[GGA-PBEsol] CdPbSe2 (space group P3m1, No. 156): softest optical mode frequency at q = 0 (negative if unstable) = 10.78 cm⁻¹
[GGA-PBEsol] Pb3S2Se (space group P-3m1, No. 164), uniaxial strain ∥ [0001]: +1.5%: softest optical mode frequency at q = 0 (negative if unstable) = 45.73 cm⁻¹
[GGA-PBEsol] AgCuSe (copper silver selenide) (space group Cmcm, No. 63), applied [001]–[100] shear of +3.6%: softest optical mode frequency at q = 0 (negative if unstable) = 22.70 cm⁻¹
[SevenNet-l3i5 (machine-learned potential)] Sn6CuNi5 (space group P-3m1, No. 164): softest optical mode frequency at q = 0 (negative if unstable) = 48.55 cm⁻¹
[PET-OMat-S (machine-learned potential)] HfGeO4 (hafnium germanate) (space group P4/mmm, No. 123): softest optical mode frequency at q = 0 (negative if unstable) = -376.5 cm⁻¹
[GGA-PBE] rock-salt AgCl (space group Fm-3m), +1.5% biaxial strain in the (110) plane: softest optical mode frequency at q = 0 (negative if unstable) = 73.67 cm⁻¹, ε∞ (isotropic average) = 4.924, long-wavelength index of refraction (isotropic average) = 2.219 [expt.: unstrained AgCl (Fm-3m): refractive index = 2.07 (printed as n_e); unstrained AgCl (NaCl type, Fm-3m): electronic permittivity = 4 (infrared reflectivity oscillator fit)]
[PBE+D3(BJ)] Hf2SSe3 (space group P3m1), -1.5% biaxial strain in the (0001) plane, other dimensions held: softest optical mode frequency at q = 0 (negative if unstable) = 25.27 cm⁻¹
[GGA-PBEsol] Pb2SnTi3O9 (space group P-3m1): softest optical mode frequency at q = 0 (negative if unstable) = -169.0 cm⁻¹